DFT results

In4Al2PAs5 in P3m1 by DFT (PBEsol) → lowest optical phonon at the zone centre (negative if imaginary) 29.46 cm⁻¹, mean lattice thermal conductivity at 300 K 13.95 W/(m K), lattice thermal conductivity across the c axis at 300 K 16.17 W/(m K), mean lattice thermal conductivity at 300 K with a single isotope of each element 13.97 W/(m K)
Cs2Rb3LiF6 in C2 by r2SCAN meta-GGA → lowest optical phonon at the zone centre (negative if imaginary) -124.6 cm⁻¹, mean electronic relative permittivity 2.105, long-wavelength refractive index (mean over directions) 1.451
rock-salt BaO in Fm-3m, -2.4% biaxial strain in the (001) plane by EV93 → mean electronic relative permittivity 4.029, long-wavelength refractive index (mean over directions) 2.007, birefringence (extraordinary less ordinary index) -0.036 [lab value: unstrained BaO (Fm-3m): electronic permittivity = 3.9 (from n squared); unstrained BaO (rock-salt, Fm-3m): refractive index = 1.98 (at 589 nm)]
Cu2AuZn3 in P4/mmm by HSE06 hybrid DFT → density of states within about 0.2 eV of the Fermi level 0.215 states/eV per atom